First-principles data

monoclinic thorium tritelluride (ThTe3) (No. 11); r²SCAN+rVV10; mass per unit volume 7.15 g/cc; signed distance to the hull of all other phases (positive above) -24 meV atom⁻¹; atomization energy per atom 4.61 eV atom⁻¹ [observed: density 7.44 g/cm³ (ZrSe3 type, monoclinic, X-ray density, X-ray diffraction)]
monoclinic K2(HTeO3)2·H2O (No. 4); r²SCAN+rVV10; formation energy -1.30 eV atom⁻¹
monoclinic LaTaO4 (P21/c); r²SCAN; bulk modulus B 140 GPa
cubic BeLi6O4 (No. 227); HSE; calculated band gap 6.86 eV